Simulation summary

Compound	Space group	System	Method	Remark	⁴⁷Ti isotropic hyperfine coupling constant [MHz]	⁴⁷Ti anisotropic hyperfine coupling b (A∥ = a + 2b) [MHz]
rutile TiO2	P42/mnm	Al on Ti's site, charge +1, spin 1, about Cs symmetry, nucleus: Ti with 6 O at 1.84 to 2.15 Å, 2.15 Å from the atom with the most spin, mean of 2 alike	r2SCAN on HSE06 geometries	in a test radical the isotropic part was over 25% off the all-electron value	1.97	-0.10